Computed values

| crystal | system | method | remark | result |
|---|---|---|---|---|
| bare Mo(100) following nitrogen adsorption, 2.5 × 10¹⁴ cm⁻² N added | 0.79 nm² cell | r2SCAN+rVV10 | r2SCAN+rVV10's magnetism here may be an artefact | q_N from Bader charge analysis, averaged over added N with 5 Mo in the first coordination shell -1.46 e; ⟨d(N–Mo)⟩ for added N bonded to 5 Mo 2.176 Å |
| metal-ferroelectric-metal stack of (001)-oriented P4mm KNbO3 and Rh(001) electrodes at zero bias | 17 cation planes thick, ending in NbO2, fcc Rh strained to fit the film, abrupt single-domain model | spin-polarized r2SCAN+rVV10 on geometries relaxed without spin | the same calculation in HSE06 missed its lab check; sensitive to the k-mesh; carriers spilled into the film in r2SCAN+rVV10, so barriers and fields reflect a pinned band edge, not the interface | Φn (P pointing away from the interface) 0.15 eV; φBn at the interface where P points from the film into the electrode -0.50 eV; hole injection barrier at the electrode from which the polarization points away 1.83 eV; hole Schottky barrier height with polarization pointing toward the interface 2.48 eV |